Calculated properties

Crystal  Functional  Result
oxygen chemisorbed on a one-atom-thick platinum overlayer on osmium on the (0001) face of ruthenium at +5.5 percent strain  PET-MAD (a learned potential)  O adsorption energy at 1/4 ML -1.91 eV; O adsorption energy from 1/4 to 1/2 ML -1.39 eV; O adsorption energy from 1/2 to 1 ML -0.474 eV; upright O vibration at 1/4 ML 387 cm⁻¹
B for Si in plane 3 (site 1, with 4 Si as neighbours) at a contact of amorphous Ti0.50Si0.50 on Si, sample 23  PET-MAD (a learned potential, unrelaxed)  segregation energy from the bulk -0.275 eV